Simulation summary

compound & case & theory & remark & energy of reaction per attached molecule starting from the unfunctionalised substrate and the gas (negative if downhill) [eV] \\
\hline
bare GaN(10-10) & ordered monolayer of the thiol C6H6S (R-SH → RS* + H*, R = phenyl, H* on a surface anion), 4.06 molecules per nm², 2 per cell & optB88-vdW on rev-vdW-DF2 geometries & not checked against measurements & -3.15 \\
4H-polytype SiC(0001) with every topmost Si atom bearing one OH & ordered monolayer of the aminosilane C11H19NSi (O-H* + R-SiMe2(NMe2) → O-SiMe2R* + HNMe2, R = benzyl), molecules packed at 3.05 per nm², 2 to a cell & BEEF-vdW on rev-vdW-DF2 geometries & not checked against measurements; on the hexagonally stacked one of this polytype's two terraces & -0.17 \\